AMSET without the carriers' screening of phonons (r2SCAN's bands fitted to HSE06's, with spin-orbit coupling) run on AgCuInGaTe4 (I-4) finished: AMSET-predicted Seebeck coefficient α at 600 K for 10¹⁹ cm⁻³ electron doping = -121 uV/K, inverse electron lifetime due to polar phonons in the impurity-free crystal at 600 K = 21.3 per ps